First-principles data

HSE gives a C–C defect pair (C_O–C_O) in ferroelectric orthorhombic HfO2 (charge +1, spin 1/2, on the O site with 4 Hf at a mean 2.18 Å and the O site with 4 Hf at a mean 2.18 Å, about C1 symmetry, nucleus: O with 4 Hf at 2.12 to 2.26 Å, 2.82 Å from the atom with the most spin) (remark: the electron may be partly the host's own) a principal ¹⁷O hyperfine value (smallest in size) of -4.33 MHz, a principal ¹⁷O hyperfine value (middle in size) of -4.41 MHz, a principal ¹⁷O hyperfine value (largest in size) of -11.3 MHz and a core-polarization part of the isotropic ¹⁷O hyperfine coupling of 1.58 MHz.

HSE predicts that Li on Mg's site next to N on O's site in MgO [Fm-3m] (charge -1, spin 1/2, about C4v symmetry, nucleus: O with 5 Mg at 2.04 to 2.08 Å and 1 Li at 2.17 Å, 3.03 Å from the atom with the most spin, mean of 4 alike) has a principal ¹⁷O hyperfine value (smallest in size) of -1.77 MHz, a principal ¹⁷O hyperfine value (middle in size) of -1.77 MHz, a principal ¹⁷O hyperfine value (largest in size) of -9.97 MHz and a core-polarization part of the isotropic ¹⁷O hyperfine coupling of 2.03 MHz.